Computed values

| Crystal | Symmetry | Case | Method | Remark | Substitution energy [eV] |
|---|---|---|---|---|---|
| In5GaSe3S3 | P3m1, No. 156 | substitutional lead on the gallium site (Pb_Ga), 1 in 4 | r²SCAN+D3(BJ) | - | 1.46 |
| Ni2SiO4 | Fd-3m | C substituting for Si, 1 in 4 | DFT-r2SCAN | - | 7.04 |
| MgCo2B2 | I4/mmm | Li substituting for Mg, 1 in 5 | DFT (LDA) | doubtful: it includes the strain energy of another functional's geometry | 0.67 |
| Ta2O5 | Cmmm | Ir substituting for Ta, 1 in 8 | SCAN+rVV10 | doubtful: it includes the strain energy of another functional's geometry | 9.17 |
| β-GaS | - | substitutional rhenium on the gallium site (Re_Ga), 1 in 16 | rev-vdW-DF2 | - | 3.77 |
| LaCN2F | Cmcm, No. 63 | substitutional phosphorus on the nitrogen site (P_N), 1 in 20 | vdW-DF-C09 | doubtful: it includes the strain energy of another functional's geometry | 3.83 |
| IrB | P63/mmc, No. 194 | substitutional aluminum on the boron site (Al_B), 1 in 16 | SevenNet-0 (machine-learned potential) | - | -0.22 |
| CsCl-type VRu | - | substitutional platinum on the vanadium site (Pt_V), 1 in 16 | r²SCAN+rVV10 | - | -0.42 |
| majindeite (Mg2Mo3O8) | - | substitutional zirconium on the magnesium site (Zr_Mg) (4-fold site), 1 in 4 | DFT-HSE06 | doubtful: it includes the strain energy of another functional's geometry | -0.05 |
| AlB5N6 | C2, No. 5 | substitutional indium on the boron site (In_B) (site 2 of 3), 1 in 20 | r²SCAN+D4 | doubtful: it includes the strain energy of another functional's geometry | 5.99 |
| AuAg2In | P4/mmm, No. 123 | substitutional mercury on the indium site (Hg_In), 1 in 8 | DFT-r2SCAN | - | 0.33 |
| LaZnSi | P-6m2, No. 187 | substitutional lithium on the zinc site (Li_Zn), 1 in 8 | PET-OMAD-S (machine-learned potential) | - | 0.43 |
| alpha-CaF2 | - | substitutional ruthenium on the calcium site (Ru_Ca), 1 in 8 | DFT (LDA) | doubtful: it includes the strain energy of another functional's geometry | 10.72 |
| Zr3GeN | Cmcm, No. 63 | substitutional carbon on the nitrogen site (C_N), 1 in 6 | SevenNet-l3i5 (machine-learned potential) | - | 1.64 |
| Cd3ZnSe2Te2 | Pm, No. 6 | substitutional sulfur on the selenium site (S_Se) (next to 3 Cd and 1 Zn), 1 in 8 | SevenNet-0 (machine-learned potential) | - | 0.04 |
| CaCuO2 | P4/mmm | Cd substituting for Cu, 1 in 8 | DFT (LDA) | doubtful: it includes the strain energy of another functional's geometry | 0.29 |
| SrPtGa | P63/mmc, No. 194 | substitutional mercury on the gallium site (Hg_Ga), 1 in 8 | DFT-HSE06 | - | 0.51 |
| Sr2AgCu3P4 | C222, No. 21 | substitutional nickel on the copper site (Ni_Cu) (5-fold site), 1 in 9 | DFT-PBEsol | - | -0.84 |
| LaTaO4 | Cmc21 | Au substituting for Ta, 1 in 4 | DFT (LDA) | doubtful: it includes the strain energy of another functional's geometry | 11.24 |
| Ag2HPO4 | P3112, No. 151 | substitutional lithium on the silver site (Li_Ag) (5-fold site), 1 in 6 | r²SCAN+rVV10 | - | -3.41 |
| Hf2TiSe4Te2 | C2/m | Y substituting for Hf, 1 in 6 | HSE06+D3(BJ) | doubtful: it includes the strain energy of another functional's geometry | -0.43 |
| TaIr | Pmma | Cu substituting for Ir (site 1 of 2), 1 in 12 | DFT-HSE06 | - | 1.85 |
| KNbO3 | Pm, No. 6 | substitutional arsenic on the niobium site (As_Nb), 1 in 8 | DFT-PBEsol | - | 6.29 |
| Ga2Se3 | I41md, No. 109 | substitutional chlorine on the selenium site (Cl_Se) (3-fold site), 1 in 24 | DFT-HSE06 | doubtful: it includes the strain energy of another functional's geometry | 1.61 |